{"formula": "ZrAl", "sg": "#63", "case": "Al-rich by 0.2 at.%", "xc": "RPBE + transition-state theory with r2SCAN vibrations", "remark": "the same calculation in r2SCAN missed its lab check on diffusion in compounds; a lower path may exist", "Ea(Df.u., ∥ a, 300 °C) for net transport of whole formula units, non-tracer [eV]": 3.52, "log10[Df.u. (cm² s⁻¹)] for net mass transport, not tracer diffusion, at 100 °C, ∥ a": -49.8, "log10[Df.u. (cm² s⁻¹)] for net mass transport, not tracer diffusion, at 300 °C, ∥ a": -33.3, "log10[Df.u. (cm² s⁻¹)] for net mass transport, not tracer diffusion, at 400 °C, ∥ a": -28.7}
{"formula": "amorphous In-Ga-Zn-O (In:Ga:Zn = 2:1:2)", "case": "In atom (bonded to 4 O; to 5 O without the defect; 2.22 Å from the defect) at an O vacancy (charge 0; the missing O was bonded to 1 In, 1 Ga and 1 Zn; nearest metals Ga at 1.5 Å, Zn at 1.6 Å, In at 2.2 Å, Zn at 3.3 Å and Zn at 3.4 Å)", "xc": "r2SCAN", "remark": "such values missed their lab check, which had only other elements; a learned potential made the glass", "¹¹⁵In quadrupole coupling C_Q (eQV_zz/h) [MHz]": 219, "asymmetry parameter η of the electric field gradient tensor": 0.48}
{"formula": "an isolated pair of neutral He and Mn atoms", "case": "lowest electronic state found", "xc": "scalar-relativistic r2SCAN", "gap from the lowest to the next electron configuration found with the atoms 0.9 Å apart [eV]": 0.33, "gap from the lowest to the next electron configuration found with the atoms 1 Å apart [eV]": 0.42, "gap from the lowest to the next electron configuration found with the atoms 1.1 Å apart [eV]": 0.36, "gap from the lowest to the next electron configuration found with the atoms 1.2 Å apart [eV]": 0.16, "gap from the lowest to the next electron configuration found with the atoms 1.3 Å apart [eV]": 0.38, "gap from the lowest to the next electron configuration found with the atoms 1.4 Å apart [eV]": 0.48}
{"formula": "Al(C2H5)2Br adsorbed on Al-terminated γ-TiAl(110)", "xc": "rev-vdW-DF2", "remark": "this method missed its lab check; some starts fell apart, so it may be short-lived", "adsorption energy (negative values indicate binding) [eV]": -1.52, "formation energy w.r.t. Al(s) + HBr(g) + CH4(g) + H2(g) [eV]": 0.21}
{"formula": "amorphous In-Ga oxide (In:Ga = 3:1)", "case": "O atom (neighbours Ga at 1.91 Å (which has 5 O), In at 2.23 Å (6 O), In at 2.25 Å (6 O), In at 2.36 Å (5 O)), defect-free, quenched sample 1, rearranged to a lower form, 1 eV broadening, energy scale calibrated to ZnO's measured peak", "xc": "r2SCAN with half a core hole", "remark": "such values missed their lab check; a learned potential made the glass", "oxygen K-edge XAS onset (0.25 Mb cross-section threshold) [eV]": 532.06, "center of gravity of the O K-edge absorption from 528 to 548 eV [eV]": 538.18, "photon energy of the 1st of 2 absorption maxima at the oxygen K edge [eV]": 534.4, "energy of the 2nd of 2 peaks in the O K-edge XANES [eV]": 537.0}
{"formula": "c-boron nitride", "case": "Zr on the B site (Zr_B)", "xc": "r2SCAN with HSE06 band edges", "remark": "not converged with the cell's size; less sure for a partly filled d or f shell; the host's gap may be too narrow; this method missed its lab check", "E(+/0) - E_VBM [eV]": 4.87, "E_CBM - E(+/0) [eV]": 0.92}
{"formula": "elementary step CH3CC* + * → CH2CC* + H* on Ni(111)", "xc": "harmonic transition-state theory on r2SCAN+rVV10//rev-vdW-DF2", "remark": "the same calculation in rev-vdW-DF2 missed its lab check on barriers", "log10 kf(200 °C) in s⁻¹": 5.7, "log10 kf(300 °C) in s⁻¹": 6.9, "log10 kf(400 °C) in s⁻¹": 7.8, "common logarithm of the rate constant of the back reaction in s⁻¹ per site, at 300 °C and unit coverages": 7.4}
{"formula": "ytterbium-doped wurtzite GaN (4.17% of cation sites)", "case": "zero stress, single Ga46Yb2N48 SQS, homogeneous polarization switching via the nonpolar h-BN-like phase", "xc": "r2SCAN", "remark": "the same calculation in r2SCAN+rVV10 missed its lab check; real films switch at far lower fields", "intrinsic switching field from the maximum slope of the energy path, forward [MV/cm]": 37.5, "backward-switching intrinsic Ec, from the steepest gradient of the energy–polarization path [MV/cm]": 37.5}
{"formula": "the reaction CH2NH* → CHNH* + H* on Si-terminated MnP-type RhSi(011) (axes b < a < c)", "xc": "rev-vdW-DF2", "transition-state C–H bond length for the bond being broken [Å]": 1.51, "TS imaginary mode frequency with a frozen slab (absolute value) [1/cm]": 937, "net Bader charge of the adsorbate at the transition state [e]": -1.03, "ZPE correction to Ea,fwd [eV]": -0.15}
{"formula": "β-Si3N4(0001) with 6.0 NH2 and 6.0 NH per nm²", "case": "band of the N-H stretch of weakly hydrogen-bonded NH bonded to two Si (one mode per cell) at the reacting site after the step N-MoF5* + N2H4 → N-MoF4(NHNH2)* + HF (earlier: MoF6 binds at N-H and loses F as HF; one surface proton had also moved), 1.5 nm² cell", "xc": "PBEsol", "remark": "not checked against measurements; the product may have lower forms; rough, from few k-points", "infrared intensity per cell, sum of the two in-plane polarizations [km/mol]": 100}
{"formula": "dinickel silicide (Ni2Si)", "sg": "#62", "case": "(111) facet, outer planes as cut: Si/Si/Ni2/Si at depths of 0.0/0.2/0.4/0.6 Å, axes: 5.0 × 3.7 × 7.0 Å", "xc": "r2SCAN+rVV10//rev-vdW-DF2", "remark": "not checked against measurements", "electron work function [eV]": 4.8, "measured": "Ni2Si (Pnma): work function = 4.94 eV"}
{"formula": "hydroxylated m-HfO2(-111) slab with 2.3 singly coordinated and 2.3 bridge-bonded OH groups per nm² of surface", "case": "surface Hf atom (bonded to 6 O, and to O of the adsorbate; 1.6 Å below the adsorbate-free surface's top heavy atom) beside the adsorbed product of the step O-H* + Hf(MeCp)2Me(OMe) → O-Hf(MeCp)Me(OMe)* + MeCpH, surface coverage 0.76 nm⁻²", "xc": "PBEsol ΔSCF on r2SCAN+rVV10 geometries", "remark": "its lab check passed, but had no case like this; the product may have lower forms; less sure for a transition metal in a compound", "Hf 4f7/2 binding energy shift relative to the substrate peak [eV]": 0.14}
{"formula": "Ga-Zn-O in the amorphous phase (Ga:Zn at. ratio 2:1)", "case": "O atom (neighbours Ga at 1.82 Å (which has 3 O), Ga at 1.88 Å (4 O), Zn at 2.01 Å (4 O); 1.62 Å from the defect) at an O vacancy (charge +1; the missing O was bonded to 3 Ga; nearest metals Ga at 1.5 Å, Ga at 2.2 Å, Ga at 2.6 Å, Zn at 3.3 Å and Ga at 3.3 Å)", "xc": "LAK on r2SCAN geometries", "remark": "a learned potential made the glass; this form is never the stable one in HSE06", "s-projected atomic spin population (PAW sphere) [electrons]": 0.006, "p contribution to the atom's net spin in its projector augmented-wave (PAW) sphere [electrons]": 0.052}
{"formula": "gas-phase dissociation SiMe3(NMe2) → SiMe3 + NMe2", "xc": "CCSD(T)//ωB97X-D3(BJ)", "remark": "not checked against measurements", "bond cleavage energy at 0 K [eV]": 4.12}
{"formula": "gaseous Al(NCO)2", "case": "name: bis(isocyanato)aluminium", "xc": "binary-encounter-Bethe (BEB) theory on Hartree-Fock orbitals with an ωB97M-V threshold", "remark": "not checked against measurements", "electron-impact ionization rate constant (Maxwellian EEDF, Te = 2 eV) [m³/s]": 2.7e-16, "electron-impact ionization rate constant (Maxwellian EEDF, Te = 3 eV) [m³/s]": 1.9e-15, "electron-impact ionization rate constant (Maxwellian EEDF, Te = 5 eV) [m³/s]": 1.2e-14, "electron-impact ionization rate constant (Maxwellian EEDF, Te = 10 eV) [m³/s]": 6.4e-14}
{"formula": "pristine α-Al2O3(0001)", "case": "etch step *AlCl + HCl(g) → *AlCl-Cl + H (on 1 O) (HCl splitting its H-Cl bond; once the site has reacted with 1 HCl), 1.37 nm² supercell", "xc": "r2SCAN+rVV10", "remark": "not checked against measurements; a barrierless path may exist", "reaction barrier with respect to the adsorbed reactant [eV]": 0.81, "apparent activation barrier relative to the separated reactants [eV]": -0.10, "reverse reaction barrier [eV]": 0.27}